Task: estimate the isotropic Eliashberg theory in r²SCAN result for Y₄NiS₃ (P2/c).
Answer: isotropic Eliashberg T_c 0.0 K

Task: estimate the HSE06 result for HgCdS2 (P3m1).
Answer: net magnetization 0.00 μB per atom

Task: estimate the r²SCAN+rVV10 result for Cd₃Te₂Se (Cc).
Answer: density 5.73 g/cm3, signed distance to the hull of all other phases (positive above) 7 meV/atom and cohesive energy (E_coh) 2.53 eV atom⁻¹

Q: What does r²SCAN give for the (100) surface of Ba6ZrO8 (Fm-3m)?
A: The specific surface energy is 0.46 J/m².

Q: What does r²SCAN give for Sr₂La₂Cr₃MoO₁₂ (C2/m)?
A: The enthalpy of formation is -2.97 eV atom⁻¹.

Q: What does r²SCAN give for SrCuScTe₃ (Pnma)?
A: The electronic part of the relative permittivity at the r²SCAN level is 9.66.

Task: estimate the r²SCAN result for inverse spinel dizinc stannate (Imma).
Answer: enthalpy of formation -1.72 eV atom⁻¹

Task: estimate the HSE06 result for half-Heusler TiPtGe.
Answer: calculated direct band gap 2.55 eV

Task: estimate the r²SCAN result for TlCoF₅ (C2/c).
Answer: average volume per atom 14.4 Å³/atom

Task: estimate the r²SCAN result for the (010) facet of brüggenite (Ca(IO₃)₂·H₂O).
Answer: specific surface energy 0.39 J/m²

Q: What does r²SCAN give for Tc2Si (I4/mmm)?
A: The net magnetization is 0.00 μB per atom.

Task: estimate the r²SCAN result for ScRhGe (Pnma).
Answer: avg. imaginary dielectric constant from band-to-band transitions (800–2500 nm) 29.2, average C_abs/V of a small sphere in water (λ = 700–1350 nm) 5.4 μm² per μm³ and average C_abs/V of a small sphere in water (λ = 400–700 nm) 13.6 μm² per μm³

Task: estimate the r²SCAN+DMFT at 600 K with no U on the anions, paramagnetic, at long wavelengths result for spinel cobalt(II) chromite (Fd3̄m).
Answer: DMFT refractive index n in the long-wavelength limit 2.26

Task: estimate the G0W0 from r²SCAN result for HfSeS (P3m1).
Answer: G0W0 onset of fast impact ionisation for electrons 5.45 eV, calculated G₀W₀ bandgap E_g entering the impact ionisation rates 1.80 eV, G0W0 onset of fast hole-initiated impact ionisation 4.0 eV and G0W0 electron lifetime at 15 eV above the CBM 0.56 fs

Q: What does r²SCAN give for rock-salt YS (Fm-3m)?
A: The density is 4.76 g/cm3, the signed distance to the hull of all other phases (positive above) is -27 meV/atom and the N(E_F) is 0.45 per eV per atom.
Experiment gives it a density of 4.92 g/cm³ (cubic).

Task: estimate the r²SCAN with the coupling to phonons result for Zr2Mo2C3 (C2/m).
Answer: electronic heat capacity coefficient γ_el (r2SCAN functional) 10.26 mJ/(mol K²)

Task: estimate the AMSET without the carriers' screening of phonons (r²SCAN's bands fitted to HSE06's, with spin-orbit coupling) result for AgInTeSe (I212121) (temperature: 600, bands: hse06, carriers: electrons, doping: 19).
Answer: AMSET electron drift mobility at T = 600 K 369 cm²/(V s), μ_e (AMSET, 600 K, second-best axis) 376 cm²/(V s), Fröhlich scattering fraction for electrons in the impurity-free crystal at 600 K 94 %, electron POP scattering rate at 600 K (undoped crystal) 39.7 per ps, μ_e (n = 10¹⁹ cm⁻³, 600 K, AMSET) 231 cm²/(V s) and n-type electrical conductivity from AMSET at a carrier density of 10¹⁹ cm⁻³ and T = 600 K 370 S/cm

Q: What does r²SCAN, with HSE06's ε∞ give for KO3 (I4/mcm)?
A: The ω_max(Γ) with LO–TO splitting is 1084 cm^-1 and the birefringence in the static limit is 0.272.

Task: estimate the Meep, on r²SCAN with the gap of HSE06 result for NaCu₃Te₂ (R3̄m).
Answer: wire-grid PER at 193 nm 23.4 dB and pass-axis transmittance of the wire grid at 193 nm 31 %

Q: What does r²SCAN give for the (110) surface of L12 Fe3Pt (Pm-3m)?
A: The specific surface energy is 2.15 J/m².

Task: estimate the r²SCAN result for InAlTe3 (Cc).
Answer: density 4.99 g/cm3, signed distance to the hull of all other phases (positive above) 6 meV/atom and cohesive energy (E_coh) 3.06 eV atom⁻¹

Task: estimate the Boltzmann equation in r²SCAN+rVV10 result for Bi4O7 (P-1).
Answer: off-diagonal share of the lattice thermal conductivity at 300 K from r2SCAN Boltzmann transport 36.97 %, anisotropy factor κ_lat(max)/κ_lat(min) at T = 300 K from the BTE with the r2SCAN meta-GGA 1.63, lattice contribution to the thermal conductivity along the least conducting axis at 300 K, calculated by solving the BTE with the r²SCAN functional 1.02 W/m-K, mean ratio of phonon line width to phonon frequency at 300 K (DFT-BTE, r2SCAN) 5.48 % and average lattice thermal conductivity at 300 K (r2SCAN+rVV10) 1.34 W/m-K

Task: estimate the r²SCAN result for Ga₂GeS (I4̄2d).
Answer: electronic part of the relative permittivity at the r²SCAN level 11.28

Task: estimate the r²SCAN, with independent particles result for Y₂Fe₅Ni₃B₂ (P6mm).
Answer: thin-film extinction coefficient (k) at λ = 193 nm 1.82 and optical constant n of the film at a wavelength of 193 nm 1.42

Q: What does Boltzmann equation in r²SCAN give for Ba₃Si₆O₉N₄ (P3)?
A: The off-diagonal share of the lattice thermal conductivity at 300 K from r2SCAN Boltzmann transport is 9.57 %, the anisotropy factor κ_lat(max)/κ_lat(min) at T = 300 K from the BTE with the r2SCAN meta-GGA is 1.41, the lattice contribution to the thermal conductivity along the least conducting axis at 300 K, calculated by solving the BTE with the r²SCAN functional is 2.58 W/m-K, the mean ratio of phonon line width to phonon frequency at 300 K (DFT-BTE, r2SCAN) is 1.62 % and the average lattice thermal conductivity at 300 K (r2SCAN) is 3.28 W/m-K.

Q: What does r²SCAN give for Sc₂GeAs (Cmcm)?
A: The ρ_ph(300 K) along the best-conducting direction (r2SCAN, SOC-corrected where applicable) is 22.24 micro-ohm cm.

Task: estimate the r²SCAN0 result for Lu₂MgS₄ (Fd3̄m).
Answer: net magnetization 0.00 μB per atom

Task: estimate the HSE06 result for SrGaTaO₅ (C2/c).
Answer: calculated energy gap 5.27 eV

Task: estimate the r²SCAN result for InGaTeO₆ (P321).
Answer: incompressibility 181 GPa

Q: What does r²SCAN, harmonic give for CaScO(BO₃) (Pnma)?
A: The r2SCAN frequency of the lowest optical mode at Γ (negative values denote imaginary frequencies) is 85 cm^-1, the max. phonon frequency at q = 0 (r2SCAN, without NAC) is 1363 cm^-1, the r2SCAN frequency of the softest cell-doubling mode (imaginary shown as negative) is 52 cm^-1, the largest imaginary phonon frequency (r2SCAN, given as negative, 0 if none) is 0 cm^-1, the phonon cutoff frequency from r2SCAN is 1373 cm^-1 and the mean phonon wavenumber at the r²SCAN level is 469 cm^-1.

Q: What does strained cells' levels (r²SCAN, without spin-orbit coupling) give for ordered Ga₀.₂Al₀.₈Sb (Imm2)?
A: The hole deformation potential is 2.9 eV.

Task: estimate the a learned potential, harmonic, on a structure that the potential relaxed and DFT didn't result for Rh4GeSb3 (Pm).
Answer: lowest Γ-point optical phonon frequency from a machine-learned potential (negative if imaginary) 83 cm^-1, highest zone-centre mode wavenumber from an ML force field neglecting LO/TO splitting 250 cm^-1, lowest vibrational wavenumber among modes that double the unit cell (machine-learned force field, negative when imaginary) 60 cm^-1, most negative phonon frequency (MLIP, 0 if no imaginary modes) 0 cm^-1, maximum phonon frequency (machine-learning potential) 257 cm^-1 and mean phonon frequency ⟨ω⟩ (MLIP) 160 cm^-1